Calculated properties

crystal & symmetry & functional & result \\
\hline
Mn4(PO4)3 & P-1 & r²SCAN+U & mean Bader charge (Mn) 1.67 e; mean Bader charge (P) 3.88 e; mean Bader charge (O) -1.53 e \\
Ga$_{4}$CuPd & #140 & r²SCAN & mean Bader charge (Pd) -0.88 e; mean Bader charge (Cu) -0.09 e; mean Bader charge (Ga) 0.24 e \\
Ca2PdCu3Ga4 & P-4m2 & r²SCAN & mean Bader charge (Ca) 1.41 e; mean Bader charge (Pd) -0.83 e; mean Bader charge (Cu) -0.52 e; mean Bader charge (Ga) -0.11 e \\
Al$_{10}$Fe$_{2}$La & #63 & r²SCAN & mean Bader charge (La) 1.22 e; mean Bader charge (Fe) -2.73 e; mean Bader charge (Al) 0.42 e \\
Mo5C2 & C2/c & r²SCAN & mean Bader charge (Mo) 0.64 e; mean Bader charge (C) -1.59 e \\
Zn$_{2}$Ca$_{2}$Ba & #65 & r²SCAN & mean Bader charge (Ba) 0.72 e; mean Bader charge (Ca) 0.96 e; mean Bader charge (Zn) -1.31 e \\
LaNi2Sn2 & P4/nmm & r²SCAN & mean Bader charge (La) 1.53 e; mean Bader charge (Ni) -0.60 e; mean Bader charge (Sn) -0.17 e \\
Sn$_{3}$MnV$_{12}$ & #47 & r²SCAN & mean Bader charge (V) 0.39 e; mean Bader charge (Mn) -0.95 e; mean Bader charge (Sn) -1.23 e \\
Ce3Ru4Al12 & P63/mmc & r²SCAN & mean Bader charge (Ce) 1.20 e; mean Bader charge (Ru) -4.21 e; mean Bader charge (Al) 1.10 e \\
AlBa$_{3}$P$_{3}$ & #14 & r²SCAN+rVV10 & mean Bader charge (Ba) 1.33 e; mean Bader charge (Al) 2.05 e; mean Bader charge (P) -2.02 e \\
Pt$_{6}$NbTi & #123 & r²SCAN & mean Bader charge (Ti) 1.67 e; mean Bader charge (Nb) 1.68 e; mean Bader charge (Pt) -0.56 e \\
Ga$_{2}$ZnPt$_{4}$Sc & #123 & r²SCAN & mean Bader charge (Sc) 1.65 e; mean Bader charge (Pt) -0.94 e; mean Bader charge (Zn) 0.68 e; mean Bader charge (Ga) 0.71 e \\
Sc8Cu2Ag & C2/m & r²SCAN & mean Bader charge (Cu) -1.65 e; mean Bader charge (Ag) -2.17 e \\
Pd$_{3}$NiTl$_{2}$Se$_{6}$ & #164 & r²SCAN & mean Bader charge (Tl) 0.56 e; mean Bader charge (Ni) 0.55 e; mean Bader charge (Pd) 0.12 e; mean Bader charge (Se) -0.34 e \\
K6Si2OS6 & P21/c & r²SCAN+rVV10 & mean Bader charge (K) 0.82 e; mean Bader charge (Si) 2.88 e; mean Bader charge (O) -1.73 e; mean Bader charge (S) -1.49 e \\
Bi$_{2}$Tl$_{3}$Cl$_{9}$ & #150 & r²SCAN+rVV10 & mean Bader charge (Tl) 0.80 e; mean Bader charge (Bi) 1.73 e; mean Bader charge (Cl) -0.65 e \\
PtNb$_{6}$Sb & #200 & r²SCAN & mean Bader charge (Nb) 0.53 e; mean Bader charge (Pt) -1.99 e; mean Bader charge (Sb) -1.20 e \\
VNiPt2 & I4/mmm & r²SCAN & mean Bader charge (V) 1.37 e; mean Bader charge (Ni) 0.11 e; mean Bader charge (Pt) -0.74 e \\
NiPt2Ag & R3m & r²SCAN & mean Bader charge (Ni) 0.48 e; mean Bader charge (Pt) -0.32 e; mean Bader charge (Ag) 0.16 e \\
Pt$_{2}$Nb$_{3}$N & #213 & r²SCAN & mean Bader charge (Nb) 1.37 e; mean Bader charge (Pt) -1.20 e; mean Bader charge (N) -1.71 e \\
Ni$_{2}$Co$_{13}$ & #2 & r²SCAN & mean Bader charge (Co) 0.03 e; mean Bader charge (Ni) -0.20 e \\
SnAs$_{4}$S$_{7}$ & #11 & r²SCAN+rVV10 & mean Bader charge (Sn) 1.13 e; mean Bader charge (As) 0.89 e; mean Bader charge (S) -0.67 e \\
C$_{14}$H$_{20}$CaO$_{2}$ & #43 & r²SCAN+rVV10 & mean Bader charge (Ca) 1.52 e; mean Bader charge (H) 0.04 e; mean Bader charge (C) 0.00 e; mean Bader charge (O) -1.15 e \\
Tl$_{2}$Zr$_{6}$H & #225 & r²SCAN & mean Bader charge (Zr) 0.70 e; mean Bader charge (Tl) -1.68 e; mean Bader charge (H) -0.81 e \\